First-principles data

[vdW-DF-cx] InOBr (indium oxide bromide) (space group Pmmn), uniaxial strain ∥ [010]: +4.5%: cell volume per atom = 22.5 Å³ per atom